Calculated properties

vacuum-separated HfO₂ (001) slab containing 8 cation planes and constructed from the non-centrosymmetric orthorhombic structure (space group Pca2_1), polar c axis, 2 O replaced by 2 F apiece on each surface per 26 Å² cell, faces labeled by the as-cut polarization; r²SCAN+rVV10 (remark: not checked against measurements; the film left that phase as it relaxed, and what it became depends on the search); mean bond length in cation layer 1 (counted from the polarization's positive face): 2.076 Å; mean bond length in cation layer 2 (counted from the polarization's positive face): 2.111 Å; mean bond length in cation layer 3 (counted from the polarization's positive face): 2.110 Å; mean bond length in cation layer 4 (counted from the polarization's positive face): 2.109 Å; mean bond length in cation layer 5 (counted from the polarization's positive face): 2.109 Å; mean bond length in cation layer 6 (counted from the polarization's positive face): 2.110 Å
freestanding (111)-oriented monoclinic ZrO₂ (P21/c) thin film with a thickness of 3 cation layers, clean surface; r²SCAN+rVV10 (remark: not checked against measurements); mean bond length in cation layer 1 (counted from the surface, mean of both faces): 2.114 Å; mean bond length in cation layer 2 (counted from the surface, mean of both faces): 2.137 Å